First-principles data

| Formula | Space group | System | Functional | Remark | Eb to the dislocation (q = +1, Eb > 0 attractive) [eV] |
|---|---|---|---|---|---|
| Si | Fd-3m, #227 | Sb_Si at the 60° perfect dislocation, Burgers vector 1/2⟨110⟩, line along ⟨110⟩, glide plane (111), core structure: glide set, with a 5/7 ring and its core atoms paired along the line, one defect per 15.4 Å of line | HSE06 on r²SCAN geometries | the same calculation in r2SCAN missed its lab check | 0.47 |